Compound  Symmetry  System  Functional  Remark  Result
BaAg2Sb2(110)  P4/nmm, tetragonal  9.5 Å film  optB88-vdW  -  work function Φ 4.14 eV
CaB2SiO6  R-3  -  DFT-LDA  -  calculated widest DOS gap near the Fermi level E_F 5.714 eV; calculated HOMO-LUMO gap 5.714 eV
SnGe13  Imm2  neutral Sn-on-Ge antisite (site 6 of 7), 28-atom cell  r2SCAN meta-GGA  -  density of states within about 0.4 eV of the Fermi energy 0.026 states/eV per atom
Pd4Ag5Sn3  P3m1  In substituting for Sn (next to 6 Ag and 6 Sn), 1 in 12  r2SCAN meta-GGA  -  lattice constant a 3.104 Å; lattice parameter c 26.41 Å; average distance from the dopant site to its 12 nearest neighbors 3.054 Å; ΔV_atom/V_atom -0.305 %
MgNi2Pd2Ag4  Immm, orthorhombic  -  EAM (force field)  -  Hill-averaged shear modulus G_H 35.24 GPa; E_VRH 95.77 GPa; maximum phonon frequency at Γ (simulation cell) 320.1 cm^-1; ΔE_mix vs. I4/mmm MgPd4Ag4 and I4/mmm MgNi4Ag4 2.714 meV per atom; ν_VRH 0.359; aggregate compressional wave velocity V_P 4.190 km/s
fergusonite LaNbO4  C2/c  Y substituting for Nb, 1 in 4  r²SCAN+D3(BJ)  -  total spin magnetic moment of the cell 2 Bohr magnetons; max. atomic spin moment m_s 0.651 Bohr magnetons
ScTiCo2  P4/mmm, tetragonal  Y replacing Sc (YSc), 1 in 8  DFT (PBEsol)  -  density of states within about 0.4 eV of the Fermi energy 0.816 states/eV per atom; spin polarization near E_F 7.51 %; total spin magnetic moment of the cell 6.76 Bohr magnetons; max. atomic spin moment m_s 0.571 Bohr magnetons
Mg3HfNi8  Cm, monoclinic  neutral Ni monovacancy (VNi) (site 2 of 4), 36-atom cell, from the pure elements  HSE06 hybrid DFT  doubtful: it includes the strain energy of another functional's geometry  defect formation energy 1.30 eV
MgZr2Al  P4/mmm, tetragonal  neutral Al-on-Mg antisite defect (AlMg), 36-atom cell, from the pure elements  PET-OMat-S (machine-learned potential)  -  defect formation energy -0.60 eV
SrPbSe2(110)  P4/mmm, tetragonal  18.4 Å film  r²SCAN+SOC  -  CBM depth below vacuum 3.57 eV
MgNb2S4(100)  Pnnm, orthorhombic  14.3 Å film  HSE06 hybrid DFT  doubtful: the run may have ended in a false, metastable or unconverged electronic or spin state  ionization potential 4.71 eV
Ca5Sn3H  Fmmm  Cd substituting for Ca (4-fold site), 1 in 20  DFT (PBEsol)  -  substitutional energy 0.74 eV
Sc6IrAs2(10-10)  P-62m, hexagonal  19.0 Å film  r²SCAN+D3(BJ)-ATM+SOC  -  work function Φ 3.07 eV
V4GaC3  P63/mmc, hexagonal  -  HSE12s  -  density of states within about 0.4 eV of the Fermi energy 0.306 states/eV per atom
SrAg2GeS4  I222  -  r²SCAN+SOC  -  hole effective mass (harmonic mean over directions) 0.449 m₀
Cu2HgBr3I  P1, triclinic  Te replacing I (TeI), 1 in 5  r²SCAN+D3(BJ)-ATM  -  total spin magnetic moment of the cell 0.957 Bohr magnetons; max. atomic spin moment m_s 0.159 Bohr magnetons